Simulation summary

Formula; Symmetry; System; Method; Remark; Result
La3YSc4O12; Pm; -; DFT-r2SCAN; -; "rms displacement of Sc along the a axis at 298 K 0.062 Å; rms displacement of Sc along the b axis at 298 K 0.062 Å; rms displacement of Sc along c at 298 K 0.062 Å; rms displacement of O along the a axis at 298 K 0.082 Å; rms displacement of O along the b axis at 298 K 0.087 Å; rms displacement of O along c at 298 K 0.083 Å"
Mg2ScCr3Se8; R-3m; -; r2SCAN and PBEsol+U; -; "optical permittivity ε_opt 9.58; ε_ion 4.03; real part of the refractive index 3.09; optical birefringence 0.067; below-bandgap Fresnel reflectance 0.262; electronic part of the polarisability (αel) 56.3 Å³ per formula unit"
BaAs2; Pc; conduction electrons; HSE06 + SOC; -; "largest ratio of power factor to scattering time at room temperature with a thermopower of at least 100 μV/K in magnitude 3.4 ×10¹⁰ W/(m K² s); largest ratio of power factor to scattering time at 600 K with a thermopower of at least 100 μV/K in magnitude 12 ×10¹⁰ W/(m K² s)"
Zn4B6O13; I-43m; hole-type charge carriers; HSE06 + SOC; -; "Seebeck coefficient at 900 K and a carrier concentration of 1e+18 cm⁻³ 862 uV/K; Seebeck coefficient at 900 K and a carrier concentration of 1e+19 cm⁻³ 664 uV/K; Seebeck coefficient at 900 K and a carrier concentration of 1e+20 cm⁻³ 465 uV/K; Seebeck coefficient at 900 K and a carrier concentration of 1e+21 cm⁻³ 266 uV/K"
Hf2TiNi2Pd2As4; Pm; at 600 K; DFT-r2SCAN; -; "100 × F_cubic/F_harmonic at classical thermal displacements 25; percentage of the inverse lifetime of heat-carrying phonons due to four-phonon collisions 6; percentage of κ_lat carried by phonon coherences 8"
K2Cu2GeS4; P2/c; conduction electrons; HSE06 + SOC; -; "Seebeck coefficient at 600 K and a carrier concentration of 1e+18 cm⁻³ -478 uV/K; Seebeck coefficient at 600 K and a carrier concentration of 1e+19 cm⁻³ -285 uV/K; Seebeck coefficient at 600 K and a carrier concentration of 1e+20 cm⁻³ -128 uV/K; Seebeck coefficient at 600 K and a carrier concentration of 1e+21 cm⁻³ -69 uV/K"
KIn3Cr2O8(OH)6; R-3m; conduction electrons; HSE06 + SOC; The electrons are so heavy that they may hop rather than move in bands, which the calculation assumes; "peak thermoelectric power factor per relaxation time at room temperature 11 ×10¹⁰ W/(m K² s); peak thermoelectric power factor per relaxation time at 600 K 11 ×10¹⁰ W/(m K² s); peak thermoelectric power factor per relaxation time at 900 K 10 ×10¹⁰ W/(m K² s)"
MnGa2Te3S; P1; -; r2SCAN+rVV10 and PBEsol+U; signs depend on the cell's orientation; "piezoelectric constant d31 -0.5 pC/N; piezoelectric constant d32 0.7 pC/N; piezoelectric constant d33 0.4 pC/N; piezoelectric constant d34 -1.1 pC/N; piezoelectric constant d35 -0.7 pC/N; piezoelectric constant d36 3.2 pC/N"
La2OS2; Pnma; at 300 K; DFT-r2SCAN; -; "κL,a 1.5 W/(m·K); lattice thermal conductivity along the b axis 5.0 W/(m·K); lattice thermal conductivity κl in the c direction 2.8 W/(m·K)"
ordered Ba0.5Sr0.5Y2O4; Pmc21; -; DFT-r2SCAN; -; "elastic stiffness C11 271 GPa; elastic stiffness C12 86.5 GPa; elastic stiffness C13 71.0 GPa; elastic stiffness C22 215 GPa; elastic stiffness C23 73.0 GPa; elastic stiffness C33 184 GPa"
Sr3Cu2Zn2As4; P-3m1; -; DFT-r2SCAN; -; "dNN(Cu–As) 2.45 Å; dNN(Zn–As) 2.55 Å; dNN(Sr–As) 3.14 Å"
BaCaMgAsP; Cmc21; -; r2SCAN+rVV10; -; "per-axis rms displacement of Ba atoms from equilibrium at 298 K 0.111 Å; per-axis rms displacement of Ca atoms from equilibrium at 298 K 0.101 Å; per-axis rms displacement of Mg atoms from equilibrium at 298 K 0.100 Å; per-axis rms displacement of As atoms from equilibrium at 298 K 0.089 Å; per-axis rms displacement of P atoms from equilibrium at 298 K 0.101 Å"